First-principles data

According to rev-vdW-DF2, the reaction Mo(N(CH3)2)2* → Mo(CH3NCH2)(N(CH3)2)* + H* on Si-terminated tetragonal MoSi2(112) (remark: this method missed its lab check; the barrier may be too low, as DFT didn't follow the whole path) has a forward barrier E_a,fwd, referenced to the adsorbed reactant of 0.64 eV.